DFT results

r2SCAN+D3(BJ) predicts that a two-dimensional structure of ScBiTe3 (R3m) (1L nanosheet) has a formation energy from the elements of -0.33 eV atom⁻¹. SCAN gives AlGa2In3N3As3 (Cm) (remark: doubtful: it includes the strain energy of another functional's geometry) a formation energy from the elements of -0.21 eV atom⁻¹. HSE06 hybrid DFT gives Y2PdGa (Fm-3m) (remark: doubtful: it includes the strain energy of another functional's geometry) a formation energy from the elements of -0.84 eV atom⁻¹. MACE-MPA-0 (machine-learned potential) predicts that ZnCu2Ag12 (Immm) has a formation energy from the elements of 0.03 eV atom⁻¹. DFT (PBEsol) gives RuRhCoAl3 (P3m1) a formation energy from the elements of -0.80 eV atom⁻¹. HSE06 hybrid DFT gives MoVSi2Ge2 (Aem2) a formation energy from the elements of -0.30 eV atom⁻¹. SevenNet-0 (machine-learned potential) predicts that Nb2TaO6 (P42/mnm) has a formation energy from the elements of -2.54 eV atom⁻¹. HSE06 hybrid DFT gives Zn2RuSc2 (I4/mmm) (remark: doubtful: it includes the strain energy of another functional's geometry) a formation energy from the elements of -0.53 eV atom⁻¹. BEEF-vdW gives V2Fe (P-3m1) (remark: doubtful: it includes the strain energy of another functional's geometry) a formation energy from the elements of -0.14 eV atom⁻¹. MACE-MPA-0 (machine-learned potential) gives BiSn2Ga2 (I4/mmm) a formation energy from the elements of 0.05 eV atom⁻¹. MACE-MPA-0 (machine-learned potential) predicts that Ga5P2AsSb2 (Imm2) has a formation energy from the elements of -0.27 eV atom⁻¹. MS-PBEl gives Fe2Sb2SeS (P-1) (remark: doubtful: it includes the strain energy of another functional's geometry) a formation energy from the elements of -0.26 eV atom⁻¹. PET-OMat-S (machine-learned potential) gives Ni2PtPdCo2Fe6 (Cm) a formation energy from the elements of -0.04 eV atom⁻¹. r2SCAN meta-GGA predicts that Cu2CdSiSe2Te2 (Fmm2) has a formation energy from the elements of -0.33 eV atom⁻¹. PET-OMAD-S (machine-learned potential) gives ZnPd4Pt4 (I4/mmm) a formation energy from the elements of -0.16 eV atom⁻¹. HSE06 hybrid DFT gives NiPdPt2Fe2 (Cm) (remark: doubtful: it includes the strain energy of another functional's geometry) a formation energy from the elements of -0.44 eV atom⁻¹.